Computed values

Within PET-MAD-S 1.6 (machine-learned potential), Ga2AlN3 in Cm (uniaxially strained by -1.5% along [100]) is found to have an E_strain of 2.078 meV atom⁻¹ and a uniaxial stress (tension positive) of -4.206 GPa.
h-WO3 in P6/mmm (sheared by +4.5% between the [11-20] and [1-100] axes) was studied in DFT-PBE, where its E_strain equals 13.83 meV atom⁻¹ and its τ equals 6.366 GPa.
Within SevenNet-l3i5 (machine-learned potential), Sc2ZrAs2S2 in Pmmm ((010)-plane biaxial strain: -3%) is found to have an E_strain of 25.11 meV atom⁻¹ and a half-trace of the in-plane stress tensor (compression negative) of -6.631 GPa.
SnSi4C2Ge3 in Cm (uniaxially strained by -2% along [001]) was studied in GFN1-xTB (tight binding), where its E_strain equals 4.004 meV atom⁻¹ and its uniaxial stress (tension positive) equals -3.476 GPa.